CdI2-type MgBr2 [P-3m1], (0001) biaxial strain, ε∥ = +1%, ε⊥ = 0 | HSE06@PBE | calculated lowest direct bandgap 5.435 eV; vs experiment: unstrained MgBr2 (P-3m1): band gap = 8.2 eV